Calculated properties

Calculations on the (001) surface of Sr2Pt2Al3 [C2/m] (6.5 Å film) with DFT-LDA yield a work function φ of 3.34 eV. With HSE, we obtain for the (100) surface of Sc5SnBi4 [I4/m] (9.4 Å film) a work function φ of 4.44 eV. With r²SCAN, we obtain for a (110) slab of PtNi4 [I4/m] (8.0 Å film) a work function φ of 4.36 eV. Calculations on a (10-11) slab of RhCo4 [R-3m] (4.4 Å film) with r²SCAN yield a work function φ of 4.62 eV. With MVS, we obtain for a (111) slab of YbIn3 [Pm-3m] (13.2 Å film) a work function φ of 3.87 eV. With rev-vdW-DF2, we obtain for a film with its surfaces parallel to the (110) planes of ZnAl3 (about 8 Å thick ({100} on the underlying cubic axes), with Ga for the outermost Al) a work function φ of 4.49 eV. Calculations on the (001) surface of Ag4Cu3 [C2/m] (7.5 Å film) with HSE yield a work function φ of 3.93 eV. Calculations on a (100) slab of ZrTiGeSi3 [C2] (4.3 Å film) with WC yield a work function φ of 3.88 eV. Calculations on the (100) surface of BaIrGe [P4/nmm] (8.4 Å film) with HSE yield a work function φ of 2.70 eV. With HSE, we obtain for a (110) slab of VPd2Ag [P4/mmm] (9.8 Å film) a work function φ of 4.40 eV. Calculations on the (010) surface of La3Zn2Sn2 [Immm] (9.0 Å film) with r²SCAN yield a work function φ of 3.18 eV. With optPBE-vdW, we obtain for a (100) slab of UBN [Cmcm] (7.1 Å film) a work function φ of 3.55 eV. Calculations on a (010) slab of Nb2TiVO8 [Imm2] (10.0 Å film) with r²SCAN (remark: doubtful: a label or description may not fit the structure that was computed) yield a work function φ of 4.69 eV. With r²SCAN, we obtain for a (101) slab of La2SbO2 [I4/mmm] (7.7 Å film) (remark: doubtful: the cells may differ in a second way, such as a distortion that only some of them made, so their differences needn't come from the stated change) a work function φ of 1.69 eV. Calculations on the (11-20) surface of MgLaPt4Al2 [R-3m] (10.7 Å film) with r²SCAN+rVV10 yield a work function φ of 4.22 eV. Calculations on a (100) slab of Pd2Zn5 [P4/mbm] (8.7 Å film) with HSE yield a work function φ of 4.35 eV.